[DFT (r2SCAN)] Ga2Sc3N5 in C2/m: electron effective mass m* = 0.48 mₑ
[hybrid DFT (HSE06)] C2H8ZnN2O4Te2 in P21/c, at 8 GPa: electron effective mass m* = 0.86 mₑ
[r2SCAN+D3(BJ)] UH2O4 in Cmce (remark: doubtful): electron effective mass m* = 4.02 mₑ
[HSE06+D3] C2H10BN in P21/c, at 3 GPa: electron effective mass m* = 0.85 mₑ
[mBJ] CsSrBi in P4/nmm, at 1 GPa: electron effective mass m* = 0.25 mₑ
[DFT (r2SCAN)] N-niobium pentoxide, -1% biaxial strain in the (001) plane: electron effective mass m* = 0.71 mₑ; vs experimental value: unstrained Nb2O5 (phase not stated): electron mass 3 m_e (density-of-states)
[HSEsol] C18H16S2 in P21/c, at 3 GPa: electron effective mass m* = 2.18 mₑ
[DFT (r2SCAN)] RbCuC2 in P4/mmm: electron effective mass m* = 0.48 mₑ
[DFT (r2SCAN)] Mg2Hg2S3Se in R3m: electron effective mass m* = 0.12 mₑ
[DFT (r2SCAN)] KTlO in C2/m, +1.6% uniaxial strain along [100], other dimensions held: electron effective mass m* = 0.42 mₑ
[SCAN] Mg2In2O5 in P63/mmc: electron effective mass m* = 0.27 mₑ
[r2SCAN+D3(BJ)] BiSF in P63mc: electron effective mass m* = 0.56 mₑ
[hybrid DFT (HSE06)] RaAg2SiSe4 in I222: electron effective mass m* = 0.20 mₑ
[r2SCAN+D3(BJ)-ATM] C8H26Al2N4 in P-1, +2% biaxial strain in the (001) plane, other dimensions held: electron effective mass m* = 1.20 mₑ
[WC] CsY2TlTe4 in P-6m2: electron effective mass m* = 0.48 mₑ
[DFT-PBEsol] NaO2Cl in Cmcm (remark: doubtful): electron effective mass m* = 1.18 mₑ